First-principles data

At the DFT-r2SCAN level, Sc6OsO12 (R-3, rhombohedral) shows a D_calc of 5.04 g/cm³, a formation energy ΔE_cp relative to the most competing phases of -3 meV atom⁻¹ and a cohesive energy of 6.75 eV/atom.

At the r2SCAN+rVV10 level, the (110) surface of NbW3 (Fm-3m) shows a surface formation energy of 3.6 J m⁻².

According to PBEsol, with the gap widened to HSE06's, KMgP (P4/nmm, tetragonal) has a high-frequency dielectric constant with the band gap corrected to the HSE06 value of 5.4 and an ε_static (E_g widened to the HSE06 value) of 11.0.

At the DFT-r2SCAN level, YPt5Al2 (I4/mmm, tetragonal) shows an rms Fermi velocity of 7.15 10⁵ m/s, an a-axis plasma frequency of 4.04 eV, an unscreened plasma frequency along b of 4.04 eV and a c-axis plasma frequency of 4.23 eV.

According to DFT-r2SCAN, a (102)-oriented AgCuHgSiTe4 surface (I-4, tetragonal) has a surface formation energy of 0.3 J m⁻².

At the DFT-r2SCAN level, TaAl2 (Immm) shows a D_calc of 8.01 g/cm³, a formation energy ΔE_cp relative to the most competing phases of 226 meV atom⁻¹, a cohesive energy of 5.18 eV/atom and an electronic DOS g(E_F) of 0.62 per eV per atom.

According to r2SCAN+rVV10, nadorite (PbSbO2Cl) has an a-axis lattice thermal conductivity at room temperature (r2SCAN, phonon BTE) of 2.24 W/(m K), a b-axis lattice thermal conductivity at room temperature from the Boltzmann transport equation with r2SCAN of 1.11 W/(m K), a lattice thermal conductivity κ_L in the c direction at room temperature from the phonon BTE with the r2SCAN functional of 3.55 W/(m K), a κ-weighted median phonon MFP (r2SCAN, BTE, 300 K) of 9.2 nm, a κ_L (avg., isotopically pure, 300 K, r2SCAN-BTE) of 2.31 W/(m K) and a four-phonon scattering fraction for heat-carrying modes at room temperature from the Boltzmann transport equation with r2SCAN of 9.5 %.

At the DFT-HSE06 level, SbAs2S4 (P1, triclinic) shows a theoretical energy band gap of 1.7 eV.

At the Boltzmann equation in the hybrid HSE06, with O's mass set to 64 level, Mn2CrSbO6 (R3, rhombohedral) (temperature: 300, mass of: O, mass: 64.0) shows a phonon ⟨Γ/ω⟩ at room temperature (HSE06, BTE, modified mass for one element) of 1.33 %, a proportion of lattice thermal conductivity due to interband phonon tunnelling at room temperature (Boltzmann transport, HSE06, modified mass for one element) of 4.86 %, a relative contribution of four-phonon processes to the scattering of heat-carrying modes at room temperature, from the HSE06 Boltzmann transport equation with the atomic mass of one element modified of 8.0 % and a phonon mean free path at 50% cumulative lattice thermal conductivity at room temperature (BTE, HSE06, one element's mass changed) of 29.6 nm.

At the DFT-r2SCAN level, a (001)-oriented YAlGe surface (Cmcm, orthorhombic) shows a surface formation energy of 1.1 J m⁻².

At the DFT-r2SCAN level, Tl2Mn3S6 (C2/m, monoclinic) shows a shear modulus μ of 20 GPa and a Young's modulus of 53 GPa.

At the DFT-r2SCAN level, Pr2CuSi (P21/m) shows a heat of formation of -0.5 eV/atom.